Simulation summary

Calculations on monoclinic KAgP₂O₆ in P2₁/c (at 300 K) with r²SCAN yield a frequency below which heat is carried in 100 nm grains (50%) of 45 cm-1 and a frequency below which heat is carried in 100 nm grains (90%) of 692 cm-1.

With r2SCAN+U, we obtain for CoIn2SnO6 in R3 (at 600 K) a frequency below which heat is carried in 100 nm grains (50%) of 75 cm-1 and a frequency below which heat is carried in 100 nm grains (90%) of 191 cm-1.